Computed values

At the r2SCAN+D4 level, CdGa2Ge2Te2Br2 (space group R-3m) shows a calculated Eg of 1.06 eV.

According to HSE, CaGeN2 (space group I-42d) has a calculated Eg of 4.06 eV.

According to HSE, Rb2Se3 (space group Cmc21) has a calculated Eg of 1.57 eV.

According to r²SCAN, LiTm2PS2 (space group P-3m1) (remark: 4f levels left out) has a calculated Eg of 0.92 eV.

At the HSE level, LiCuZrS3 (space group Cmcm) shows a calculated Eg of 1.31 eV.

At the HSE level, GeWO4 (space group Pmmn) shows a calculated Eg of 3.89 eV.

At the HSE level, PbCuScS3 (space group C2/m) shows a calculated Eg of 1.79 eV.

At the r²SCAN level, LiPdH (space group I4122) shows a calculated Eg of 0.00 eV.

At the DD-r2SCANH with spin-orbit coupling level, LuSI (space group Pmmn) shows a calculated Eg of 4.06 eV.

According to r²SCAN, CuNi4O5 (space group C2/m) has a calculated Eg of 0.35 eV.

According to DD-r2SCANH, calcite-type ScBO3 has a calculated Eg of 7.77 eV.

According to DD-RSH-CAM with spin-orbit coupling, CsTl7(TeO3)4 (space group P1) has a calculated Eg of 3.85 eV.

At the HSE level, K2MgRuH6 (space group P-3m1) shows a calculated Eg of 3.59 eV.

According to HSE06+D3, PbHg2SeS2 (space group P1) has a calculated Eg of 1.88 eV.

According to r²SCAN, HfPtSi (space group Pnma) has a calculated Eg of 0.00 eV.

According to HSE, Li2MgH4 (space group I4/mmm) has a calculated Eg of 3.33 eV.

At the r2SCAN+D4 level, CuAuCl4 (space group C2/c) shows a calculated Eg of 0.13 eV.

At the HSE level, CaLaO(BO3) (space group P-62m) shows a calculated Eg of 4.89 eV.

According to HSE, Rb2W4O13 (space group Pbcm) has a calculated Eg of 3.50 eV.

At the r2SCAN+rVV10 level, La2AcCd (space group P4/mmm) shows a calculated Eg of 0.00 eV.

At the r²SCAN level, SnSbTe (space group P3m1) shows a calculated Eg of 0.07 eV.

At the GW (G0W0@r2SCAN) level, RbAlTiO4 (space group Cm) shows a calculated Eg of 6.98 eV.

According to HSE, BaCu2O2 (space group Fmmm) has a calculated Eg of 1.77 eV.

According to HSE, NH4GeBr3 (space group R3m) has a calculated Eg of 1.70 eV.